Calculated properties

amorphous SiO₂ with 4.1 OH/nm², MoCl5 adsorbed on a full inhibitor layer of phenylphosphonic acid (bound by PhPO3H2 + OH* → PC6H6O3* + H2O; 3.4 per nm²), less one molecule per cell,, cell footprint 1.45 nm²
functional: transition-state theory on rev-vdW-DF2//r2SCAN+rVV10
remark: not checked against measurements; one patch of a glass that a learned potential made; the slab has a lower form; with estimated vibrations
Arrhenius activation energy of molecular desorption (400 °C): 1.53 eV
log10 of the rate constant of molecular desorption in s⁻¹ (250 °C): 2.8
log10 of the rate constant of molecular desorption in s⁻¹ (400 °C): 6.1
log10 of the rate constant of molecular desorption in s⁻¹ (550 °C): 8.2